Co substituting for Mo at the (211) twin boundary in C11b MoSi2, one solute atom per 0.85 nm²; r2SCAN (remark: not checked against measurements); ΔE_seg for the lowest-energy segregation site, bulk MoSi2 substitutional reference (negative = attractive): -0.78 eV
Al substituting for Si at the coincidence interface of tetragonal MoSi2(110) with Ti-terminated TiN(111), one solute atom per 0.71 nm², matched at 4:9 surface cells, rotated by 0.1°, TiN strained by 0.9% and 0.6%; PBEsol (remark: not checked against measurements; an idealized interface, with no sites tried inside the TiN); ΔE_seg for the lowest-energy segregation site, bulk MoSi2 substitutional reference (negative = attractive): 0.02 eV